According to rev-vdW-DF2, Se5S3 in P1 has a ρ_calc of 3.827 g/cc, an average nearest-neighbor distance of 2.200 angstrom, a cell length a of 5.517 angstrom, a lattice parameter b of 6.346 angstrom, a c of 6.391 angstrom and a mean interatomic distance between selenium and its 2 nearest neighbouring atoms of 2.324 angstrom.

At the DFT-LDA level, Mn2FeS4 in Cm shows an electronic density of states near the Fermi level (within about 0.4 eV) of 0.874 states/eV per atom and a max. atomic spin moment ms of 3.136 μ_B.

According to HSE, a neutral vacancy on the Al sublattice (4-fold site) in Ta2Al4C5 in C2/m (33-atom cell) has an electronic density of states near the Fermi level (within about 0.4 eV) of 0.242 states/eV per atom.

At the r²SCAN level, NbTi2Ge6 in C222 shows a heat of formation of -0.38 eV per atom.